Computed values

At the DFT-LDA level, a CuInP2S6-type monolayer of CuInP2S6 (uniform polarization reversal at fixed lattice) (remark: not checked against measurements) shows a switching barrier of 214.43 meV per 10-atom cell.